- orthorhombic magnesium selenite [Pnma], hole-type charge carriers: r2SCAN + spin-orbit coupling Seebeck coefficient at 600 K (doping 1e+18 per cm³) 754 μV/K, Seebeck coefficient at 600 K (doping 1e+19 per cm³) 556 μV/K, Seebeck coefficient at 600 K (doping 1e+20 per cm³) 358 μV/K, Seebeck coefficient at 600 K (doping 1e+21 per cm³) 169 μV/K